Simulation summary

Formula	Symmetry	Theory	Mean atomic volume [Å3/atom]
NbZrHfN<sub>3</sub>	P2<sub>1</sub>/m, #11	revPBE	12
InScYN<sub>3</sub>	Imm2, #44	r2SCAN	13